First-principles data

aqueous cleavage of the Si-O bond of Si(OH)3-OPO(OH)2 (a cluster model of phosphosilicate glass) by HO2⁻ (keeping its O-O bond), 3 further explicit waters, etchant at 1 mol/L, associative path | PBE0-D3(BJ)/SMD//B3LYP-D4 (remark: this method missed its lab check; the change with temperature is unreliable) | log10 of the Eyring rate per bond in s⁻¹ (80 °C, 1 mol/L of etchant): 2.9